Relaxed structures from a DFT study of HF adsorbed on Al-terminated γ-TiAl(110) precovered with 21.2 F per nm²

They can include metastable forms and reference structures, such as a clean host or a free molecule. Learned potentials proposed many of the starting structures, and made any amorphous part.

A slab (Al48F30HTi36), relaxed in rev-vdW-DF2 with the first 48 atoms held:
115
Lattice="12.1905 0 0 -4.0635 11.2331 0 0 0 25" pbc="T T F"
Al 0 1.404 6
Al 4.064 1.404 6
Al 8.127 1.404 6
Al 0 4.212 6
Al 4.064 4.212 6
Al 8.127 4.212 6
Al 0 7.021 6
Al 4.064 7.021 6
Al 8.127 7.021 6
Al 0 9.829 6
Al 4.064 9.829 6
Al 8.127 9.829 6
Ti 2.032 0 7.404
Ti 6.095 0 7.404
Ti 10.159 0 7.404
Ti 2.032 2.808 7.404
Ti 6.095 2.808 7.404
Ti 10.159 2.808 7.404
Ti -2.032 5.617 7.404
Ti 2.032 5.617 7.404
Ti 6.095 5.617 7.404
Ti -2.032 8.425 7.404
Ti 2.032 8.425 7.404
Ti 6.095 8.425 7.404
Al 0 1.404 8.808
Al 4.064 1.404 8.808
Al 8.127 1.404 8.808
Al 0 4.212 8.808
Al 4.064 4.212 8.808
Al 8.127 4.212 8.808
Al 0 7.021 8.808
Al 4.064 7.021 8.808
Al 8.127 7.021 8.808
Al 0 9.829 8.808
Al 4.064 9.829 8.808
Al 8.127 9.829 8.808
Ti 2.032 0 10.212
Ti 6.095 0 10.212
Ti 10.159 0 10.212
Ti 2.032 2.808 10.212
Ti 6.095 2.808 10.212
Ti 10.159 2.808 10.212
Ti -2.032 5.617 10.212
Ti 2.032 5.617 10.212
Ti 6.095 5.617 10.212
Ti -2.032 8.425 10.212
Ti 2.032 8.425 10.212
Ti 6.095 8.425 10.212
Al -0.004 1.435 11.648
Al 8.145 1.408 11.575
Al 4.094 4.165 11.618
Al 8.112 4.212 11.571
Al 4.1 7.007 11.598
Al 8.076 7.055 11.551
Al 4.102 9.83 11.57
Al 8.085 9.834 11.582
Al 4.098 1.391 11.67
Al -0.001 4.22 11.685
Al -0.005 7.045 11.706
Al 0.016 9.819 11.802
Ti 10.092 2.791 12.912
Ti 9.957 5.641 12.913
Ti -2.148 11.232 12.947
Ti 10.163 0.008 12.967
Ti 6.249 0.076 12.986
Ti 2.071 2.789 13.016
Ti 6.22 2.851 12.993
Ti 2.154 5.562 13.028
Ti 6.179 5.615 13.011
Ti 2.196 8.393 13.031
Ti 6.073 8.435 13.023
Ti -2.22 8.418 13.063
Al 0 7.025 14.313
Al -0.078 4.303 14.447
F 2.928 9.896 14.357
F 9.199 6.865 14.453
F -2.897 9.974 14.507
F 10.266 4.309 14.565
F 4.646 5.278 14.617
F 2.761 6.865 14.616
F 2.435 1.359 14.714
F 6.968 1.55 14.725
Al -0.243 9.808 14.677
F 4.91 0.108 14.796
F 2.513 4.102 14.834
F 4.606 2.609 14.929
F 1.044 8.589 15.115
Al 4.682 9.716 15.11
Al 7.525 9.902 15.134
Al 11.103 1.46 15.198
Al 7.454 7.083 15.17
F -1.192 8.258 15.174
Al 7.146 4.416 15.311
Al 4.428 6.997 15.384
F -0.072 2.949 15.704
F 0.011 5.761 15.659
Al 3.837 1.204 15.888
Al 4 4.102 15.908
F -0.064 0.236 16.039
Al 8.285 1.5 15.961
F 8.337 3.277 15.98
F 8.139 8.464 16.125
F 3.877 8.463 16.249
F -0.875 10.737 16.188
F 3.995 11.016 16.206
F 7.997 5.693 16.272
F 6.112 9.834 16.324
F 5.915 6.925 16.374
F 5.742 4.063 16.526
F 9.947 1.55 16.666
F 3.647 5.645 16.694
F 3.26 2.718 16.844
F 5.024 1.001 17.196
H 6.189 1.361 17.376
F 7.21 1.687 17.468

A slab (Al48F30HTi36), relaxed in rev-vdW-DF2 with the first 48 atoms held:
115
Lattice="12.1905 0 0 -4.0635 11.2331 0 0 0 25" pbc="T T F"
Al 0 1.404 6
Al 4.064 1.404 6
Al 8.127 1.404 6
Al 0 4.212 6
Al 4.064 4.212 6
Al 8.127 4.212 6
Al 0 7.021 6
Al 4.064 7.021 6
Al 8.127 7.021 6
Al 0 9.829 6
Al 4.064 9.829 6
Al 8.127 9.829 6
Ti 2.032 0 7.404
Ti 6.095 0 7.404
Ti 10.159 0 7.404
Ti 2.032 2.808 7.404
Ti 6.095 2.808 7.404
Ti 10.159 2.808 7.404
Ti -2.032 5.617 7.404
Ti 2.032 5.617 7.404
Ti 6.095 5.617 7.404
Ti -2.032 8.425 7.404
Ti 2.032 8.425 7.404
Ti 6.095 8.425 7.404
Al 0 1.404 8.808
Al 4.064 1.404 8.808
Al 8.127 1.404 8.808
Al 0 4.212 8.808
Al 4.064 4.212 8.808
Al 8.127 4.212 8.808
Al 0 7.021 8.808
Al 4.064 7.021 8.808
Al 8.127 7.021 8.808
Al 0 9.829 8.808
Al 4.064 9.829 8.808
Al 8.127 9.829 8.808
Ti 2.032 0 10.212
Ti 6.095 0 10.212
Ti 10.159 0 10.212
Ti 2.032 2.808 10.212
Ti 6.095 2.808 10.212
Ti 10.159 2.808 10.212
Ti -2.032 5.617 10.212
Ti 2.032 5.617 10.212
Ti 6.095 5.617 10.212
Ti -2.032 8.425 10.212
Ti 2.032 8.425 10.212
Ti 6.095 8.425 10.212
Al 4.085 1.366 11.61
Al 8.106 1.41 11.586
Al 4.102 4.182 11.566
Al 8.071 4.22 11.569
Al 4.1 7.025 11.565
Al 8.076 7.047 11.586
Al 4.065 9.844 11.589
Al 0.029 1.423 11.738
Al 0.034 4.233 11.706
Al 0.014 7.012 11.656
Al 0.007 9.761 11.668
Al 8.125 9.866 11.676
Ti 1.989 11.173 12.945
Ti 10.075 0.032 12.984
Ti 2.18 2.811 12.987
Ti 6.085 2.825 12.951
Ti 10.064 2.829 12.997
Ti 2.241 5.57 13.011
Ti 6.129 5.653 13.02
Ti 2.174 8.338 12.964
Ti -2.171 8.383 13.006
Ti -1.951 11.198 12.999
Ti 9.899 5.644 13.089
Ti 6.01 8.472 13.058
Al -0.019 6.857 14.24
F 6.674 1.346 14.37
Al -0.091 4.135 14.351
F 2.563 9.774 14.469
F 9.18 4.303 14.568
F 4.638 5.42 14.573
F 2.654 6.957 14.647
F 9.273 7.062 14.61
F 2.379 1.438 14.656
F -1.851 9.739 14.686
F 2.583 4.177 14.75
F 4.572 2.63 14.868
F 0.245 11.062 14.981
Al 8.533 1.41 15.102
Al 11.318 1.619 15.077
Al 4.392 9.769 15.147
Al 7.363 4.308 15.228
Al 7.449 7.083 15.232
Al 7.158 9.921 15.184
F 0.244 8.295 15.319
Al 4.34 7.072 15.472
F 0.138 5.563 15.556
F -0.017 0.143 15.769
F 0.244 2.9 15.755
Al 3.748 1.316 15.919
Al 4.071 4.178 15.863
F 7.893 0.03 16.061
F 7.846 2.785 16.059
F 8.004 8.607 16.084
Al -0.666 9.675 16.159
F 10.029 1.621 16.327
F 7.956 5.66 16.295
F 5.754 4.164 16.426
F 5.89 7.019 16.375
F 3.734 8.52 16.35
F 5.863 9.944 16.406
F 3.642 5.726 16.655
F 2.755 0.088 16.772
F 3.302 2.863 16.832
F 5.136 1.044 17.017
F -1.555 8.679 17.153
F 0.852 9.98 17.208
H 1.086 11.039 17.212

A slab (Al48F30HTi36), relaxed in rev-vdW-DF2 with the first 48 atoms held:
115
Lattice="12.1905 0 0 -4.0635 11.2331 0 0 0 25" pbc="T T F"
Al 0 1.404 6
Al 4.064 1.404 6
Al 8.127 1.404 6
Al 0 4.212 6
Al 4.064 4.212 6
Al 8.127 4.212 6
Al 0 7.021 6
Al 4.064 7.021 6
Al 8.127 7.021 6
Al 0 9.829 6
Al 4.064 9.829 6
Al 8.127 9.829 6
Ti 2.032 0 7.404
Ti 6.095 0 7.404
Ti 10.159 0 7.404
Ti 2.032 2.808 7.404
Ti 6.095 2.808 7.404
Ti 10.159 2.808 7.404
Ti -2.032 5.617 7.404
Ti 2.032 5.617 7.404
Ti 6.095 5.617 7.404
Ti -2.032 8.425 7.404
Ti 2.032 8.425 7.404
Ti 6.095 8.425 7.404
Al 0 1.404 8.808
Al 4.064 1.404 8.808
Al 8.127 1.404 8.808
Al 0 4.212 8.808
Al 4.064 4.212 8.808
Al 8.127 4.212 8.808
Al 0 7.021 8.808
Al 4.064 7.021 8.808
Al 8.127 7.021 8.808
Al 0 9.829 8.808
Al 4.064 9.829 8.808
Al 8.127 9.829 8.808
Ti 2.032 0 10.212
Ti 6.095 0 10.212
Ti 10.159 0 10.212
Ti 2.032 2.808 10.212
Ti 6.095 2.808 10.212
Ti 10.159 2.808 10.212
Ti -2.032 5.617 10.212
Ti 2.032 5.617 10.212
Ti 6.095 5.617 10.212
Ti -2.032 8.425 10.212
Ti 2.032 8.425 10.212
Ti 6.095 8.425 10.212
Al 0.011 1.438 11.645
Al 4.08 1.387 11.624
Al 8.14 1.414 11.564
Al 4.083 4.196 11.621
Al 8.103 4.198 11.584
Al 4.105 7.014 11.604
Al 8.08 7.036 11.553
Al 4.103 9.839 11.576
Al 8.083 9.829 11.576
Al 0.028 4.22 11.709
Al -0.005 7.031 11.73
Al -0.016 9.793 11.782
Ti 6.159 0.071 12.94
Ti 10.097 2.791 12.91
Ti 9.96 5.607 12.944
Ti -2.166 11.195 12.942
Ti 10.185 0.051 13.025
Ti 2.115 2.754 13.01
Ti 6.112 2.881 12.975
Ti 2.18 5.586 13.029
Ti 6.166 5.611 12.979
Ti 2.176 8.422 13.021
Ti 6.081 8.435 12.987
Ti -2.249 8.379 13.075
F 2.906 9.958 14.333
F 6.801 1.494 14.416
Al -0.005 7.023 14.362
Al -0.028 4.291 14.454
F 9.169 6.752 14.528
F -2.913 9.894 14.513
F 2.422 1.257 14.617
F 10.307 4.23 14.595
F 2.768 6.955 14.566
F 4.782 0.058 14.673
Al -0.339 9.774 14.736
F 2.314 4.097 14.811
F 4.437 2.67 14.944
F 4.407 5.338 15.01
Al 4.593 7.176 14.99
F 1.013 8.591 15.012
Al 11.339 1.407 15.14
Al 8.571 1.546 15.149
Al 7.438 6.964 15.207
F -1.21 8.187 15.245
Al 4.645 9.927 15.151
Al 7.506 9.903 15.18
Al 6.834 4.23 15.493
F 0.11 2.904 15.621
F 0.031 5.706 15.642
Al 3.865 1.154 15.934
F 8.061 0.111 16.103
F 0.033 0.18 16.115
F 7.888 2.921 16.111
Al 3.732 4.024 16.115
F 8.058 8.407 16.108
F 3.957 8.519 16.063
F -0.915 10.685 16.198
F 10.052 1.747 16.336
F 7.85 5.509 16.275
F 5.866 6.956 16.291
F 6.079 9.928 16.345
F 5.497 4.01 16.717
F 3.01 2.499 16.816
F 5.133 1.053 17.019
F 3.05 5.118 17.213
H 2.055 6.42 17.515
F 1.506 7.196 17.513

A slab (Al48F30HTi36), relaxed in rev-vdW-DF2 with the first 48 atoms held:
115
Lattice="12.1905 0 0 -4.0635 11.2331 0 0 0 25" pbc="T T F"
Al 0 1.404 6
Al 4.064 1.404 6
Al 8.127 1.404 6
Al 0 4.212 6
Al 4.064 4.212 6
Al 8.127 4.212 6
Al 0 7.021 6
Al 4.064 7.021 6
Al 8.127 7.021 6
Al 0 9.829 6
Al 4.064 9.829 6
Al 8.127 9.829 6
Ti 2.032 0 7.404
Ti 6.095 0 7.404
Ti 10.159 0 7.404
Ti 2.032 2.808 7.404
Ti 6.095 2.808 7.404
Ti 10.159 2.808 7.404
Ti -2.032 5.617 7.404
Ti 2.032 5.617 7.404
Ti 6.095 5.617 7.404
Ti -2.032 8.425 7.404
Ti 2.032 8.425 7.404
Ti 6.095 8.425 7.404
Al 0 1.404 8.808
Al 4.064 1.404 8.808
Al 8.127 1.404 8.808
Al 0 4.212 8.808
Al 4.064 4.212 8.808
Al 8.127 4.212 8.808
Al 0 7.021 8.808
Al 4.064 7.021 8.808
Al 8.127 7.021 8.808
Al 0 9.829 8.808
Al 4.064 9.829 8.808
Al 8.127 9.829 8.808
Ti 2.032 0 10.212
Ti 6.095 0 10.212
Ti 10.159 0 10.212
Ti 2.032 2.808 10.212
Ti 6.095 2.808 10.212
Ti 10.159 2.808 10.212
Ti -2.032 5.617 10.212
Ti 2.032 5.617 10.212
Ti 6.095 5.617 10.212
Ti -2.032 8.425 10.212
Ti 2.032 8.425 10.212
Ti 6.095 8.425 10.212
Al 8.094 9.835 11.541
Al 0.015 1.436 11.621
Al 4.079 1.369 11.612
Al 8.161 1.396 11.582
Al 0.009 4.192 11.633
Al 4.059 4.233 11.612
Al 8.09 4.197 11.619
Al 4.101 7.03 11.607
Al 8.112 7.009 11.597
Al 4.122 9.822 11.584
Al -0.046 7.026 11.74
Al -0.017 9.811 11.778
Ti 1.879 0.002 12.938
Ti 2.122 11.228 12.937
Ti 10.247 0.002 12.997
Ti 2.126 2.768 12.985
Ti 10.163 2.754 12.978
Ti 5.896 2.864 13.049
Ti 6.084 5.626 13.022
Ti 9.994 5.574 13.006
Ti 2.116 8.445 12.968
Ti 6.172 8.415 12.951
Ti -2.234 8.487 13.018
Ti 1.926 5.509 13.066
F 6.941 1.447 14.327
Al -0.059 6.972 14.45
F 2.739 6.965 14.399
F 2.94 9.852 14.387
F 8.729 3.166 14.454
F -1.34 4.223 14.49
F -2.945 9.981 14.517
F 2.505 1.322 14.592
F 2.996 4.108 14.631
Al -0.296 9.788 14.648
Al 4.505 6.831 14.846
F 0.862 11.2 14.75
F 4.774 2.404 14.916
F 9.288 6.218 14.869
Al 7.617 6.805 14.96
F -1.352 8.242 15.058
F 0.929 8.492 15.071
Al 4.686 9.988 15.102
Al 11.226 1.41 15.235
Al 0.356 4.485 15.181
Al 7.497 9.866 15.163
Al 8.362 1.744 15.429
Al 6.397 4.283 15.563
F 0.131 2.764 15.813
F 4.311 8.348 15.826
Al 3.929 1.157 15.88
F -0.352 6.016 15.995
F 8.008 8.279 15.976
F 8.046 0.126 16.145
F -0.926 10.7 16.106
F 12.121 0.157 16.159
F 9.895 1.902 16.427
F 7.309 2.884 16.393
Al 3.316 4.227 16.355
F 7.275 5.65 16.411
F 3.757 5.958 16.363
F 6.082 9.927 16.358
F 1.62 4.578 16.695
F 3.035 2.499 16.776
F 5.046 4.033 16.831
F 5.019 0.932 17.177
F 1.823 9.781 17.482
H 1.559 10.702 17.483

A slab (Al48F30HTi36), relaxed in rev-vdW-DF2 with the first 48 atoms held:
115
Lattice="12.1905 0 0 -4.0635 11.2331 0 0 0 25" pbc="T T F"
Al 0 1.404 6
Al 4.064 1.404 6
Al 8.127 1.404 6
Al 0 4.212 6
Al 4.064 4.212 6
Al 8.127 4.212 6
Al 0 7.021 6
Al 4.064 7.021 6
Al 8.127 7.021 6
Al 0 9.829 6
Al 4.064 9.829 6
Al 8.127 9.829 6
Ti 2.032 0 7.404
Ti 6.095 0 7.404
Ti 10.159 0 7.404
Ti 2.032 2.808 7.404
Ti 6.095 2.808 7.404
Ti 10.159 2.808 7.404
Ti -2.032 5.617 7.404
Ti 2.032 5.617 7.404
Ti 6.095 5.617 7.404
Ti -2.032 8.425 7.404
Ti 2.032 8.425 7.404
Ti 6.095 8.425 7.404
Al 0 1.404 8.808
Al 4.064 1.404 8.808
Al 8.127 1.404 8.808
Al 0 4.212 8.808
Al 4.064 4.212 8.808
Al 8.127 4.212 8.808
Al 0 7.021 8.808
Al 4.064 7.021 8.808
Al 8.127 7.021 8.808
Al 0 9.829 8.808
Al 4.064 9.829 8.808
Al 8.127 9.829 8.808
Ti 2.032 0 10.212
Ti 6.095 0 10.212
Ti 10.159 0 10.212
Ti 2.032 2.808 10.212
Ti 6.095 2.808 10.212
Ti 10.159 2.808 10.212
Ti -2.032 5.617 10.212
Ti 2.032 5.617 10.212
Ti 6.095 5.617 10.212
Ti -2.032 8.425 10.212
Ti 2.032 8.425 10.212
Ti 6.095 8.425 10.212
Al 0.008 1.441 11.645
Al 4.089 1.387 11.648
Al 8.146 1.409 11.556
Al 4.09 4.177 11.601
Al 8.105 4.213 11.576
Al 4.101 7.018 11.594
Al 8.073 7.046 11.563
Al 4.105 9.833 11.577
Al 8.079 9.827 11.586
Al 0.014 4.227 11.7
Al 0 7.041 11.709
Al 0 9.804 11.802
Ti 10.091 2.796 12.901
Ti 9.958 5.619 12.939
Ti -2.156 11.222 12.946
Ti 10.187 0.035 13.019
Ti 6.207 0.055 12.96
Ti 2.099 2.792 13.007
Ti 6.18 2.869 12.97
Ti 2.19 5.587 13.029
Ti 6.155 5.617 13.039
Ti 2.201 8.407 13.044
Ti 6.062 8.426 13.025
Ti -2.224 8.398 13.072
Al -0.006 7.039 14.316
F 6.867 1.479 14.439
Al -0.088 4.354 14.408
F 2.924 9.912 14.384
F 9.186 6.815 14.486
F -2.905 9.916 14.49
F 10.265 4.252 14.621
F 4.635 5.309 14.628
F 2.771 6.921 14.622
F 4.844 0.094 14.737
F 2.448 1.349 14.68
Al -0.286 9.809 14.72
F 2.491 4.164 14.784
F 4.566 2.651 14.899
Al 11.4 1.426 15.092
F 1.024 8.593 15.094
Al 8.646 1.492 15.151
Al 7.449 6.995 15.206
F -1.206 8.235 15.199
Al 4.658 9.825 15.179
Al 7.52 9.913 15.177
Al 7.08 4.261 15.412
Al 4.419 7.021 15.436
F 0.153 2.954 15.564
F 0.046 5.764 15.651
Al 3.857 1.219 15.916
Al 3.95 4.121 15.913
F 8.115 0.068 16.103
F 0.07 0.194 16.091
F 8.028 2.922 16.079
F 8.094 8.426 16.111
F -0.911 10.733 16.18
F 10.132 1.708 16.322
F 7.984 5.555 16.275
F 3.902 8.528 16.27
F 5.923 6.911 16.402
F 6.104 9.887 16.359
F 5.65 4.082 16.573
F 3.605 5.696 16.676
F 3.177 2.755 16.802
F 5.036 1.058 17.12
H 6.219 1.617 18.152
F 6.933 1.999 18.645

A slab (Al48F30HTi36), relaxed in rev-vdW-DF2 with the first 48 atoms held:
115
Lattice="12.1905 0 0 -4.0635 11.2331 0 0 0 25" pbc="T T F"
Al 0 1.404 6
Al 4.064 1.404 6
Al 8.127 1.404 6
Al 0 4.212 6
Al 4.064 4.212 6
Al 8.127 4.212 6
Al 0 7.021 6
Al 4.064 7.021 6
Al 8.127 7.021 6
Al 0 9.829 6
Al 4.064 9.829 6
Al 8.127 9.829 6
Ti 2.032 0 7.404
Ti 6.095 0 7.404
Ti 10.159 0 7.404
Ti 2.032 2.808 7.404
Ti 6.095 2.808 7.404
Ti 10.159 2.808 7.404
Ti -2.032 5.617 7.404
Ti 2.032 5.617 7.404
Ti 6.095 5.617 7.404
Ti -2.032 8.425 7.404
Ti 2.032 8.425 7.404
Ti 6.095 8.425 7.404
Al 0 1.404 8.808
Al 4.064 1.404 8.808
Al 8.127 1.404 8.808
Al 0 4.212 8.808
Al 4.064 4.212 8.808
Al 8.127 4.212 8.808
Al 0 7.021 8.808
Al 4.064 7.021 8.808
Al 8.127 7.021 8.808
Al 0 9.829 8.808
Al 4.064 9.829 8.808
Al 8.127 9.829 8.808
Ti 2.032 0 10.212
Ti 6.095 0 10.212
Ti 10.159 0 10.212
Ti 2.032 2.808 10.212
Ti 6.095 2.808 10.212
Ti 10.159 2.808 10.212
Ti -2.032 5.617 10.212
Ti 2.032 5.617 10.212
Ti 6.095 5.617 10.212
Ti -2.032 8.425 10.212
Ti 2.032 8.425 10.212
Ti 6.095 8.425 10.212
Al -0.013 4.156 11.533
Al -0.053 7.065 11.514
Al 0.025 1.368 11.566
Al 4.011 1.447 11.626
Al 4.058 4.22 11.644
Al 8.196 6.991 11.599
Al 8.182 9.803 11.58
Al -0.062 9.868 11.584
Al 8.122 1.393 11.679
Al 8.183 4.178 11.704
Al 4.061 9.846 11.693
Al 4.07 6.997 11.763
Ti 6.207 5.598 12.948
Ti 1.732 5.704 12.92
Ti 1.945 8.455 12.925
Ti 10.299 2.728 12.96
Ti 1.907 2.772 12.951
Ti -1.85 5.564 13.018
Ti -2.061 8.424 13.027
Ti 6.261 8.383 12.984
Ti 2.013 0.018 13.077
Ti 5.837 0.008 13.077
Ti 6.095 2.787 13.075
Ti 6.308 11.153 13.083
Al 8.228 1.145 14.291
F 2.356 4.372 14.421
Al 4.066 9.678 14.354
Al 4.178 4.354 14.543
F -0.087 5.768 14.544
F 6.71 6.91 14.499
F 5.287 1.398 14.58
F 10.975 1.388 14.647
F -0.563 8.101 14.593
F 6.937 9.728 14.577
F 1.2 9.784 14.637
F 10.226 4.018 14.762
F 6.765 3.708 15.036
F 0.353 3.252 15.147
Al 8.651 6.896 15.071
Al 3.01 7.182 15.065
Al 3.439 1.393 15.185
Al -3.437 9.728 15.185
F 3.283 11.081 15.295
Al 0.524 1.398 15.397
Al -0.464 9.784 15.442
F 4.1 5.817 15.643
F 8.468 2.138 15.801
F 4.01 3.074 15.808
F 3.972 8.515 15.852
Al -0.135 6.834 15.996
F 8.084 5.509 16.103
F -1.901 6.759 16.238
F 8.146 8.252 16.157
F 4.059 0.08 16.325
Al -1.005 3.74 16.285
F 1.686 6.707 16.251
F 8.147 11.084 16.293
F 2.008 1.629 16.419
Al 7.894 3.747 16.434
F -2.001 9.67 16.382
F 0.106 8.479 16.753
H 6.453 10.953 16.948
F -0.571 2.212 16.985
F -0.215 5.161 16.962
F 5.518 10.836 16.964
F 9.623 3.866 17.136
F 6.96 3.544 17.779

A slab (Al48F29Ti36), relaxed in rev-vdW-DF2 with the first 48 atoms held:
113
Lattice="12.1905 0 0 -4.0635 11.2331 0 0 0 25" pbc="T T F"
Al 0 1.404 6
Al 4.064 1.404 6
Al 8.127 1.404 6
Al 0 4.212 6
Al 4.064 4.212 6
Al 8.127 4.212 6
Al 0 7.021 6
Al 4.064 7.021 6
Al 8.127 7.021 6
Al 0 9.829 6
Al 4.064 9.829 6
Al 8.127 9.829 6
Ti 2.032 0 7.404
Ti 6.095 0 7.404
Ti 10.159 0 7.404
Ti 2.032 2.808 7.404
Ti 6.095 2.808 7.404
Ti 10.159 2.808 7.404
Ti -2.032 5.617 7.404
Ti 2.032 5.617 7.404
Ti 6.095 5.617 7.404
Ti -2.032 8.425 7.404
Ti 2.032 8.425 7.404
Ti 6.095 8.425 7.404
Al 0 1.404 8.808
Al 4.064 1.404 8.808
Al 8.127 1.404 8.808
Al 0 4.212 8.808
Al 4.064 4.212 8.808
Al 8.127 4.212 8.808
Al 0 7.021 8.808
Al 4.064 7.021 8.808
Al 8.127 7.021 8.808
Al 0 9.829 8.808
Al 4.064 9.829 8.808
Al 8.127 9.829 8.808
Ti 2.032 0 10.212
Ti 6.095 0 10.212
Ti 10.159 0 10.212
Ti 2.032 2.808 10.212
Ti 6.095 2.808 10.212
Ti 10.159 2.808 10.212
Ti -2.032 5.617 10.212
Ti 2.032 5.617 10.212
Ti 6.095 5.617 10.212
Ti -2.032 8.425 10.212
Ti 2.032 8.425 10.212
Ti 6.095 8.425 10.212
Al 8.095 9.834 11.539
Al 0.014 1.438 11.621
Al 4.08 1.371 11.609
Al 8.16 1.397 11.582
Al 0.009 4.193 11.635
Al 4.059 4.232 11.613
Al 8.09 4.197 11.623
Al 4.1 7.03 11.607
Al 8.113 7.007 11.598
Al 4.122 9.822 11.582
Al -0.048 7.028 11.742
Al -0.018 9.813 11.777
Ti 1.876 0.009 12.939
Ti 6.191 0 12.938
Ti 2.127 2.768 12.988
Ti 10.159 2.751 12.981
Ti 6.079 5.625 13.025
Ti 9.998 5.572 13.004
Ti 2.117 8.448 12.964
Ti 6.175 8.414 12.951
Ti -2.23 8.49 13.014
Ti 6.186 11.23 12.991
Ti 5.894 2.862 13.056
Ti 1.921 5.514 13.071
F 6.936 1.443 14.345
F 2.732 6.983 14.403
F 2.936 9.847 14.386
F 8.734 3.13 14.47
F -1.35 4.226 14.491
Al -0.048 6.982 14.46
F -2.938 9.985 14.518
F 2.512 1.316 14.581
F 2.982 4.121 14.625
Al -0.293 9.794 14.638
F 0.86 11.208 14.725
Al 4.501 6.838 14.847
F 4.766 2.42 14.897
F 9.284 6.209 14.866
Al 7.617 6.806 14.957
F -1.359 8.235 15.038
F 0.919 8.515 15.149
Al 4.701 9.986 15.08
Al 11.215 1.407 15.24
Al 0.344 4.487 15.181
Al 7.506 9.861 15.158
Al 8.331 1.737 15.472
Al 6.385 4.287 15.567
F 0.112 2.768 15.819
F 4.298 8.358 15.835
Al 3.964 1.156 15.9
F -0.362 6.02 16.001
F 8.018 8.277 15.973
F -0.91 10.691 16.1
F 8.041 0.098 16.151
F 12.12 0.156 16.157
Al 3.304 4.225 16.35
F 6.089 9.918 16.349
F 9.88 1.879 16.44
F 7.302 2.898 16.414
F 7.266 5.657 16.411
F 3.74 5.962 16.363
F 1.608 4.582 16.694
F 3.021 2.504 16.759
F 5.034 4.042 16.828
F 5.052 0.957 17.159
